Calculated properties

crystal & symmetry & case & functional & remark & result \\
\hline
zinc blende GaN with Nd on 4.17% of the cation sites & - & stress-free, one quasi-random Ga46Nd2N48 cell & r2SCAN+rVV10 & - & volume per cation site 23.22 Å³ \\
alpha-Ti & P63/mmc & Ag on Ti's site next to a vacancy of Ti, in the lowest form on its migration path & DFT (PBEsol) & a rival form or path lies close; this method missed its lab check & lowest principal value of the elastic dipole (positive if it expands the crystal) -6.7 eV; middle principal value of the elastic dipole (positive if it expands the crystal) -5.7 eV; highest principal value of the elastic dipole (positive if it expands the crystal) -3.9 eV \\
monoclinic polymorph of HfO2 (space group P21/c) & - & lattice-matched to the polar phase's (101) plane under -1% biaxial strain, in its own preferred orientation by energy & r2SCAN+rVV10 & not checked against measurements; the monoclinic phase is strongly distorted & computed band gap 5.21 eV \\
ZrSi2 & Cmcm & randomly placed Si vacancies, 11.8 per 100 lattice sites, or 18% of the Si sites & DFT (PBEsol) & - & typical distance from Zr to the nearest Zr 3.45 Å; typical distance from Zr to the nearest Si 2.67 Å; typical distance from Si to the nearest Si 2.46 Å \\
amorphous SiO2 with 4.1 OH per 100 Å² of surface & - & reaction [C4H9O3P]H* + HfCl4 → [C4H9O3P]HfCl3* + HCl at a full inhibitor layer of butylphosphonic acid (bound by BuPO3H2 + OH* → PC4H10O3* + H2O; 3.4 per nm²), less one molecule per cell,, 1.45 nm² supercell & r2SCAN+rVV10 & not checked against measurements; one patch of a glass that a learned potential made; the separated products may be too high; the slab has a lower form & reaction energy (from the separated reactants to the separated products) -1.08 eV \\
Al1 Au1 Ca1 & Pnma & geometry optimized at the r²SCAN level, axis convention b < a < c & DFT (PBEsol) & - & ballistic conductance per area (across the (111) plane) 0.399 ×10¹⁵ S/m² \\
L12 Al3Zr(111) with 16.4 O atoms per nm², deposited at random and annealed & - & mean over 2 configurations, 116 Å² surface unit cell & DFT (r2SCAN) & not checked against measurements; a wider cell would probably scatter more & fraction of reflected electrons that keep their in-plane wavevector 0.58; fraction of electrons reflected into another band 0.22 \\
amorphous Al2O3 with 7.2 OH per 100 Å² of surface & - & reaction O-H* + MoO2Cl2 → O-MoO2Cl* + HCl at a full inhibitor layer of (diethylamino)trimethylsilane (bound by SiMe3(NEt2) + H* → SiC3H9* + C4H11N; 2.7 per nm²), 1.11 nm² supercell & r2SCAN+rVV10 & one patch of a glass that a learned potential made; the slab has a lower form & Bader charge of the reacting O atom at the transition state -1.33 e; Bader charge of the reacting H atom at the transition state 0.48 e; Bader charge of the reacting Mo atom at the transition state 2.56 e; Bader charge of the reacting Cl atom at the transition state -0.53 e \\
free-standing (100) film of 6 cation layers cut from body-centred tetragonal (P42/mnm) GaN & - & 5.5 × 5.5 × 3.2 Å cell setting, 2×1 lateral supercell, uptake of 2 H2O per 35 Å² of each surface & r2SCAN on r2SCAN+rVV10 geometries & not checked against measurements & energy relative to the bulk wurtzite (P63mc) phase and free H2O at 0 K 17.5 meV per cation; energy of the crystal that it was cut from relative to the bulk wurtzite (P63mc) phase 112.8 meV per cation \\
a-SiN:H with 20 at.% H (Si44N62H26 model) & - & reaction Si-H + H2 → Si-H + H2 of one molecule with one Si-H bond, at one 1.48 Å bond picked for a low transition state, with the attacked Si bonded to 1 H and 3 N, and the leaving H to 1 Si, with the molecule beside it, before it reacts & r2SCAN+rVV10 & the glass is a bond-switching model & Bader charge of the attacked Si 3.00 e; Bader charge of the leaving H -0.68 e; Bader charge of the molecule's attacking H 0.01 e; Bader charge of the transferred H -0.01 e \\
aqueous cleavage of the Ge-H bond of GeH(GeH3)2-H (a cluster model of germanium) by water (helped by H3PO4) & - & adduct-free direct pathway, 1 M etchant, 3 added explicit waters & ωB97M-V/SMD//B3LYP-D4 & this method missed its lab check; ωB97M-V's barriers for Ge and SiGe are far above those from measured etch rates & Gibbs energy barrier at 25 °C (largest rise from the reactants or any minimum reached first) 157.6 kJ/mol; log10 of the Eyring rate per bond in s⁻¹ (25 °C, 1 mol/L of etchant) -14.8; log10 of the second-order Eyring rate constant per bond in L mol⁻¹ s⁻¹ (25 °C, dilute limit) -14.8 \\
the reaction Ti(N(CH3)2)4* → Ti(CH3NCH2)(N(CH3)2)3* + H* on Si-terminated C54-TiSi2(111) & - & - & rev-vdW-DF2 & this method missed its lab check; the barrier may be too low, as DFT didn't follow the whole path & activation barrier from the adsorbed reactant 1.24 eV; energy of the transition state relative to the gas-phase reactant -0.62 eV \\
amorphous SiBCN with 8 at.% H (Si28B24N54C8H10 model) & - & reaction Si-C + H2 → Si-H + H-C of one molecule with one Si-C bond, minimum from a search over such bonds & r2SCAN on r2SCAN+rVV10 geometries & barely checked against measurements; the glass is a bond-switching model; this glass's gap and easiest reactions may be those of defects; probably about 0.2 eV too low, to judge by coupled cluster on molecules; the attacked bond doesn't fully break & transition-state energy (relative to the free gas and the empty glass) 0.91 eV \\
a-InGaZnO4 & - & O atom (bonded to 1 In and 2 Ga; 3.90 Å from the defect) at an O vacancy (charge +2; the missing O was bonded to 1 In, 2 Ga and 1 Zn; nearest metals In at 2.3 Å, Zn at 2.3 Å, Ga at 2.4 Å, Ga at 2.7 Å and Ga at 2.9 Å) & LAK on r2SCAN geometries & such values missed their lab check; a learned potential made the glass; includes a lasting rearrangement of the glass & quadrupole coupling C_Q of ¹⁷O 5.24 MHz \\
gas-phase metathesis of AlF3 with SiH3N(CH3)2 to form Al(N(CH3)2)F2 and SiH3F & - & - & collision-limit rate theory on ωB97M-V//ωB97X-D3(BJ) & not checked against measurements; no saddle was found, and the real rate may be far lower; the pair may be trapped as a complex & log10 of an upper bound on the reaction probability per collision (100 °C, high-pressure limit) -0.5; log10 of an upper bound on the reaction probability per collision (200 °C, high-pressure limit) -0.5; log10 of an upper bound on the reaction probability per collision (300 °C, high-pressure limit) -0.6; log10 of an upper bound on the reaction probability per collision (400 °C, high-pressure limit) -0.6 \\
alpha-antimony telluride & - & Zr substituting for Sb (ZrSb) & HSE06 + a hydrogenic model with r2SCAN's band mass & an unsure finite-size correction; spin-orbit coupling matters here, and is left out; less sure for a partly filled d or f shell; this method missed its lab check & transition level above valence band (+1/0) 0.43 eV; transition level below conduction band (+1/0) 0.00 eV \\